Calculated properties

r2SCAN gives YLuNi2Sb2 (P-4m2, #115) (m/n superlattice, m = 1, n = 1) a hole mass (harmonic mean over directions) of 0.217 m_e.
PBEsol predicts that Cs2ZrBr3Cl3 (P1, #1) (remark: doubtful) has a hole mass (harmonic mean over directions) of 1.607 m_e.